MACE-MPA-0+D3(BJ) (machine-learned potential) gives ordered ZrSi₀.₅Ge₀.₅O₄ (I-4m2, No. 119) a polycrystalline shear modulus in the Voigt-Reuss-Hill approximation of 87.40 GPa, a Young's modulus E in the Hill approximation of 229.7 GPa, an E_mix (ref. ZrSiO₄ and ZrGeO₄, both I41/amd) of 5.270 meV per atom, a ν_VRH of 0.314, a longitudinal wave velocity of the polycrystalline aggregate of 8.113 km/s and a transverse elastic wave velocity in the polycrystal of 4.226 km/s.
MACE-MPA-0 (machine-learned potential) gives Be₃HgTeS₃ (R3m, No. 160) a polycrystalline shear modulus in the Voigt-Reuss-Hill approximation of 30.59 GPa, a Young's modulus E in the Hill approximation of 78.97 GPa, a max. Γ phonon freq. (computed cell) of 511.8 1/cm, an E_mix (ref. Be₃HgTe₄ and Be₃HgS₄, both P-43m) of 78.88 meV per atom, a ν_VRH of 0.290 and a longitudinal wave velocity of the polycrystalline aggregate of 4.625 km/s.
HSE gives GaSi₂P (I-42d, No. 122) a polycrystalline shear modulus in the Voigt-Reuss-Hill approximation of 61.87 GPa, a Young's modulus E in the Hill approximation of 150.3 GPa, a C11 of 150.7 GPa, a C12 of 58.28 GPa, a C13 of 56.84 GPa and a C33 of 145.5 GPa.
EAM (force field) predicts that PtAg2Cu4 (R3m) has a polycrystalline shear modulus in the Voigt-Reuss-Hill approximation of 36.85 GPa, a Young's modulus E in the Hill approximation of 100.5 GPa, a C11 of 186.5 GPa, a C12 of 98.91 GPa, a C13 of 81.17 GPa and a C33 of 209.2 GPa.
GGA-PBEsol predicts that rock-salt lanthanum nitride (Fm-3m, No. 225) has a polycrystalline shear modulus in the Voigt-Reuss-Hill approximation of 68.86 GPa, a Young's modulus E in the Hill approximation of 175.6 GPa, a C11 of 220.5 GPa, a C12 of 84.87 GPa, a C44 of 69.57 GPa and a ν_VRH of 0.275.
GGA-PBEsol gives BeAg₂GeS₄ (I-4, No. 82) a polycrystalline shear modulus in the Voigt-Reuss-Hill approximation of 24.01 GPa, a Young's modulus E in the Hill approximation of 65.15 GPa, a C11 of 102.8 GPa and a C12 of 68.38 GPa.
MACE-MPA-0 (machine-learned potential) gives In3GaAl4Sb3As5 (Pm) a polycrystalline shear modulus in the Voigt-Reuss-Hill approximation of 24.78 GPa, a Young's modulus E in the Hill approximation of 64.45 GPa, a max. Γ phonon freq. (computed cell) of 330.6 1/cm, an E_mix (ref. In₃GaAl₄Sb₈ and In₃GaAl₄As₈, both Pm) of 17.33 meV per atom, a ν_VRH of 0.301 and a Vickers hardness HV from an empirical formula of 3.741 GPa.
EAM (force field) predicts that Ag₉Cu (P4/m, No. 83) has a polycrystalline shear modulus in the Voigt-Reuss-Hill approximation of 29.56 GPa, a Young's modulus E in the Hill approximation of 81.18 GPa, a C11 of 139.2 GPa, a C12 of 85.17 GPa, a C13 of 96.65 GPa and a C33 of 124.9 GPa.
vdW-DF-cx gives TlAlPo₂ (I4/mcm, No. 140) a polycrystalline shear modulus in the Voigt-Reuss-Hill approximation of 15.64 GPa, a Young's modulus E in the Hill approximation of 39.52 GPa, a C11 of 39.71 GPa, a C12 of 19.75 GPa, a C13 of 18.10 GPa and a C33 of 62.87 GPa.
MACE-MPA-0 (machine-learned potential) gives YScTaNbO₈ (P2, No. 3) a polycrystalline shear modulus in the Voigt-Reuss-Hill approximation of 49.33 GPa, a Young's modulus E in the Hill approximation of 132.1 GPa, a max. Γ phonon freq. (computed cell) of 779.1 1/cm, a ν_VRH of 0.339, a longitudinal wave velocity of the polycrystalline aggregate of 5.878 km/s and a transverse elastic wave velocity in the polycrystal of 2.900 km/s.
MACE-MPA-0 (machine-learned potential) gives TaAl6 (I4/mmm) a polycrystalline shear modulus in the Voigt-Reuss-Hill approximation of 28.41 GPa, a Young's modulus E in the Hill approximation of 78.14 GPa, a C11 of 167.9 GPa, a C12 of 79.28 GPa, a C13 of 74.91 GPa and a C33 of 149.3 GPa.
SevenNet-0 (machine-learned potential) predicts that YAuSi (Pnma, No. 62) has a polycrystalline shear modulus in the Voigt-Reuss-Hill approximation of 21.83 GPa, a Young's modulus E in the Hill approximation of 60.93 GPa, a ν_VRH of 0.395, a longitudinal wave velocity of the polycrystalline aggregate of 3.825 km/s, a transverse elastic wave velocity in the polycrystal of 1.592 km/s and a Debye temperature from elastic constants of 197.0 K.